First-principles data

With PBEsol, we obtain for a neutral Sc vacancy in Sc2Ga2GeO8 (C2/m) (26-atom cell, from the pure elements) a formation energy of 12.8 eV.
With r2SCAN, we obtain for the neutral point defect Hg_i in AcHgO6I (P312, no. 149) (27-atom supercell, referenced to the pure elements) a formation energy of 2.3 eV.
With r2SCAN+D3(BJ), we obtain for a neutral Ga vacancy (site 1 of 3) in Ga7P6As (R3) (28-atom cell, from the pure elements) (remark: doubtful: it includes the strain energy of another functional's geometry) a formation energy of 4.9 eV.
With LDA, we obtain for the neutral point defect V_Te in Hg4SSeTe2 (I-42m, no. 121) (32-atom supercell, referenced to the pure elements) (remark: doubtful: it includes the strain energy of another functional's geometry) a formation energy of 3.1 eV.
Calculations on the neutral point defect v_V (site 1 of 2) in V3W5 intermetallic (P4/mmm, no. 123) (32-atom supercell, V-rich conditions) with optPBE-vdW (remark: doubtful: it includes the strain energy of another functional's geometry) yield a formation energy of 3.8 eV.
With PBEsol, we obtain for the neutral point defect Ge_Si in CaAg2GeSi (I4mm, no. 107) (25-atom supercell, referenced to the pure elements) a formation energy of 0.0 eV.
Calculations on a neutral Pd interstitial in Pd3AuSn2Sb6 (R-3) (24-atom cell, from the pure elements) with LAK (remark: doubtful: it includes the strain energy of another functional's geometry) yield a formation energy of 0.9 eV.
With HSE06, we obtain for the neutral point defect V_As (8-fold site) in Ca2CdAs2 (calcium cadmium arsenide) (Cmc21, no. 36) (30-atom supercell, referenced to the pure elements) (remark: doubtful: it includes the strain energy of another functional's geometry) a formation energy of 3.3 eV.
Calculations on the neutral point defect V_Mg in RbKMg2Bi2 intermetallic (P4mm, no. 99) (24-atom supercell, referenced to the pure elements) with HSE06 (remark: doubtful: it includes the strain energy of another functional's geometry) yield a formation energy of 2.5 eV.
With r2SCAN, we obtain for the neutral point defect V_Ga (4-fold site) in MgZnGa4O8 (magnesium zinc gallium oxide) (C2/m, no. 12) (28-atom supercell, referenced to the pure elements) a formation energy of 9.4 eV.
Calculations on the neutral point defect V_Nb in Ba2TlNbO6 (barium thallium niobium oxide) (R-3, no. 148) (40-atom supercell, referenced to the pure elements) with PBEsol yield a formation energy of 16.4 eV.
With PBEsol, we obtain for a neutral Al vacancy in UAl3 (Pm-3m) (32-atom cell, U-rich) a formation energy of 2.3 eV.
Calculations on the neutral point defect S_C (2-fold site) in H8CdC4N6S4 (P-1, no. 2) (46-atom supercell, referenced to the pure elements) with PET-OMat-S+D3(BJ) (machine-learned potential) yield a formation energy of 1.0 eV.
With SCAN, we obtain for the neutral point defect Na_i in NaGeP (R3m, no. 160) (48-atom supercell, referenced to the pure elements) (remark: doubtful: it includes the strain energy of another functional's geometry) a formation energy of 1.3 eV.
Calculations on the neutral point defect V_Al (next to 8 Al, 2 Mo and 2 Ti) in TiWMoAl9 intermetallic (Fmm2, no. 42) (36-atom supercell, referenced to the pure elements) with OFR2 (remark: doubtful: it includes the strain energy of another functional's geometry) yield a formation energy of 1.4 eV.
With LDA, we obtain for the neutral point defect V_Al in Y4AlS3 (yttrium aluminum sulfide) (Cmmm, no. 65) (32-atom supercell, referenced to the pure elements) (remark: doubtful: it includes the strain energy of another functional's geometry) a formation energy of 1.1 eV.
With HSE06, we obtain for a neutral As-on-In antisite in InAlAsSb (P3m1) (36-atom cell, from the pure elements) (remark: doubtful: it includes the strain energy of another functional's geometry) a formation energy of 2.0 eV.
With HSE06, we obtain for the neutral point defect Al_Ga in a sheet of GaAlSe3 (gallium aluminum selenide) (30-atom supercell, referenced to the pure elements) a formation energy of -0.7 eV.
Calculations on a neutral La vacancy (14-fold site) in Mg3La4Ag (P4/mmm) (32-atom cell, from the pure elements) with HSE06 (remark: doubtful: it includes the strain energy of another functional's geometry) yield a formation energy of 1.4 eV.
Calculations on the neutral point defect Th_Os in ThOsSi3 (thorium osmium silicide) (I4mm, no. 107) (25-atom supercell, referenced to the pure elements) with PET-MAD-S 1.6 (machine-learned potential) yield a formation energy of 4.6 eV.
Calculations on a neutral Mg vacancy in MgY2ZrO6 (P21/c) (40-atom cell, from the pure elements) with HSE06 (remark: doubtful: it includes the strain energy of another functional's geometry) yield a formation energy of 10.7 eV.
With PBEsol, we obtain for neutral vanadium on the Ni site (next to 2 Ni, 4 V and 6 Zr) in ZrVNi intermetallic (Amm2, no. 38) (36-atom supercell, referenced to the pure elements) a formation energy of 0.8 eV.
With LDA, we obtain for the neutral point defect Se_Co in a sheet of CoPtSe4 (cobalt platinum selenide) (36-atom supercell, referenced to the pure elements) (remark: doubtful: it includes the strain energy of another functional's geometry) a formation energy of 0.9 eV.
Calculations on a neutral Cs-on-K antisite in Cs3KS2 (P-4m2) (24-atom cell, from the pure elements) with r2SCAN+rVV10 yield a formation energy of -0.2 eV.